{"compound": "Ba2SnOS3", "space_group": "Immm, no. 71", "method": "GGA-PBEsol", "Debye temperature from elastic constants [K]": 282.8}